polar orthorhombic (Pca21) ZrO2 with Er on 6.25% of the cation sites and compensating vacancies on 1.56% of the O sites, (111) film at -2% biaxial strain, one quasi-random Zr30Er2O63 cell by r²SCAN+rVV10 → mean Z* of Er 3.95 e, mean Z* of Zr 5.34 e, mean Z* of O -2.67 e